Simulation summary

monoclinic Sc$_3$CrN$_4$ (P2/c, #13) by DFT (PBEsol) (remark: not the ground state) => average volume per atom 10.4 Å3/atom
tetragonal Y$_2$O$_2$Te (I4/mmm, #139), -1% biaxial strain in the (110) plane by rSCAN => hole effective mass (harmonic mean over directions) 0.428 m₀, E$_{strain}$ 2.305 meV per atom, mean in-plane stress σ$_∥$ (positive = tensile) -1.861 GPa